Formula, Case, Functional, Remark, Result
SiH2Cl2 adsorbed at the bare (001) face of β-Mo2N, 0.69 intact molecules per nm², r²SCAN+rVV10, "the surface is metastable, as it has a lower form; at best metastable, as a reacted form is lower in r2SCAN+rVV10", shortest adsorbate–surface Cl–Mo distance 2.70 Å; shortest adsorbate–surface H–Mo distance 2.04 Å; shortest adsorbate–surface Si–N distance 1.73 Å; largest Si-H bond length change upon adsorption 0.125 Å; largest Si-Cl bond length change upon adsorption 0.121 Å
adsorbed SiHCl3 on Mo(321), -, rev-vdW-DF2, "some starts fell apart, so it may be short-lived", "shortest Cl-Mo distance (adsorbate Cl, surface Mo) 2.62 Å; longest chlorine-silicon bond length in the adsorbate 2.11 Å; intramolecular Si–H bond length of the adsorbed species 1.50 Å"
Cl_ad on the Si-terminated Mo3Si(110) slab already bearing 3.0 C6H6 adsorbates per nm², surface cell area 2.03 nm², rev-vdW-DF2, -, "shortest Cl-Mo distance (adsorbate Cl, surface Mo) 2.47 Å"
"adsorbed atomic Cl on Si-terminated, (112)-oriented tetragonal MoSi2 predosed with Mo to a coverage of 19.4 × 10¹⁴ atoms/cm²", surface cell area 1.24 nm², rev-vdW-DF2, the surface itself rearranges; the layer rearranges into a lower form than its reference, "shortest Cl-Mo distance (adsorbate Cl, surface Mo) 2.43 Å"